Q: What does DFT-HSE06 give for ε-indium(III) sulfide (-0.5% uniaxial strain along [11-20])?
A: The computed Eg^dir is 1.713 eV, the energy relative to the unstrained structure is 0.155 meV per atom and the σ (uniaxial, tension positive) is -0.417 GPa.
Experiment gives unstrained In2S3 (β, tetragonal, spinel type, I41/amd) a smallest direct gap of 2.03 eV.

Q: What does DFT-HSE06 give for BaGe₈Mg₃O₂₀ (Pm)?
A: The computed Eg^dir is 4.372 eV and the median optical transition energy E_med is 12.24 eV.

Q: What does HSE06+D3 give for HfS₃SeTi (Cm)?
A: The computed Eg^dir is 0.946 eV.

Task: estimate the DFT-HSE06 result for AgAlPbTe4 (I-4) (remark: doubtful).
Answer: computed Eg^dir 0.739 eV

Q: What does SG4 give for Cs2CeBr6 (P-3m1)?
A: The computed Eg^dir is 1.316 eV.

Q: What does evGW@r2SCAN give for RbK2Ag3C6 (C2/m)?
A: The computed Eg^dir is 5.022 eV.

Task: estimate the rSCAN result for Al₂LaO₆Sc (Imm2).
Answer: computed Eg^dir 4.256 eV

Task: estimate the HSE06+D3(BJ) result for C₂₂H₁₄N₂O₂S (C2/c) (+1.6% biaxial strain in the (100) plane).
Answer: computed Eg^dir 2.453 eV

Task: estimate the GFN1-xTB (tight binding) result for γ-silicon nitride (+1.5% biaxial strain in the (111) plane).
Answer: computed Eg^dir 4.080 eV
In experiments on unstrained Si3N4 (γ, spinel, Fd-3m), the band gap is 5.05 eV.

Task: estimate the B1WC result for MgPbSe₂ (C2/m).
Answer: computed Eg^dir 2.135 eV

Task: estimate the rVV10 result for C₁₀H₆As₄Te₄ (Fmmm).
Answer: computed Eg^dir 0.278 eV

Task: estimate the TPSS result for Ge₂H₆O₂S (Cmcm).
Answer: computed Eg^dir 3.406 eV

Task: estimate the r2SCANh result for AsB₄P₃ (P3m1) (+1.2% shear strain between [11-20] and [1-100]).
Answer: computed Eg^dir 3.118 eV

Q: What does DFT-r2SCAN give for BaCaO₆Sn₂ (Amm2)?
A: The computed Eg^dir is 2.697 eV.

Task: estimate the DFT-HSE06 result for HgInLaS₃ (Cmcm) (-0.5% uniaxial strain along [100]).
Answer: computed Eg^dir 1.591 eV

Task: estimate the GW (G0W0 from HSE06) result for AlInPSb (P3m1).
Answer: computed Eg^dir 0.951 eV